Simulation summary

We ran r2SCAN+rVV10 on GaGeSb (P-3m1) and found that its magnetic moment per atom is 0.00 Bohr magnetons per atom.